First-principles data

| Formula | System | Method | Remark | Overall reaction energy (isolated reactants to isolated products) [eV] |
|---|---|---|---|---|
| (10-10) surface of AlN with one OH bonded to each outermost aluminum atom and one H to each outermost nitrogen atom | etch step *Al + *NH + HF(g) + H2O(g) → *Al-F + *NH-H + H2O(g) (HF splitting its H-F bond over Al and NH, with H2O as the proton's relay), 0.93 nm² surface cell | r2SCAN+rVV10 | not checked against measurements; other bonds change too; the surface is metastable, as it has a lower form | -0.92 |